Computed values

Calculations on a two-atom system of uncharged Na and Pt in free space (lowest-energy electronic state found) with scalar-relativistic r2SCAN yield a highest occupied orbital energy (2 Å apart) of -4.61 eV and a highest occupied orbital energy (2.2 Å apart) of -4.39 eV.
Calculations on an isolated pair of neutral He and Be atoms (lowest electronic state found) with scalar-relativistic r2SCAN yield a highest occupied orbital energy (0.6 Å apart) of -3.97 eV, a highest occupied orbital energy (0.7 Å apart) of -3.87 eV, a highest occupied orbital energy (0.8 Å apart) of -3.77 eV, a highest occupied orbital energy (0.9 Å apart) of -3.69 eV, a highest occupied orbital energy (1 Å apart) of -4.24 eV and a highest occupied orbital energy (1.1 Å apart) of -4.25 eV.
With scalar-relativistic r2SCAN, we obtain for a two-atom system of uncharged Ga and Te in free space (lowest-energy electronic state found) (remark: the basis may hold a barely bound electron too tightly) a highest occupied orbital energy (0.4 Å apart) of -0.70 eV.
With scalar-relativistic r2SCAN, we obtain for a two-atom system of uncharged Cd and La in free space (lowest-energy electronic state found) a highest occupied orbital energy (0.35 Å apart) of -2.89 eV, a highest occupied orbital energy (0.4 Å apart) of -3.69 eV, a highest occupied orbital energy (0.45 Å apart) of -6.17 eV, a highest occupied orbital energy (0.5 Å apart) of -6.56 eV, a highest occupied orbital energy (0.6 Å apart) of -5.37 eV and a highest occupied orbital energy (0.7 Å apart) of -3.93 eV.